First-principles data

formula & symmetry & system & functional & remark & result \\
\hline
α-quartz silicon dioxide & P3$_2$21 & nearest-neighbor P$_\text{Si}$–P$_\text{Si}$ pair, net spin 0 μB at charge +2 and 1 μB at charge +1 & HSE06 & one charge is never the lowest (negative U); the pair isn't bound at some charges; one vibration describes it poorly; such barriers missed their lab check, and real ones can be far lower & classical capture barrier from the configuration-coordinate curves (hole capture at charge +1) 0.12 eV \\
adsorbed SiH$_4$ on the mixed Ru/Si-terminated (110) surface of CsCl-type RuSi with a precoverage of 13.4 O atoms per nm² & - & 0.97 nm² cell & r²SCAN+rVV10//rev-vdW-DF2 & the same calculation in rev-vdW-DF2 missed its lab check on clean surfaces; the surface itself rearranges; the layer rearranges into a lower form than its reference; it may split as it lands; may include a further rebuilding of the surface & adsorption energy (negative if bound) -0.29 eV \\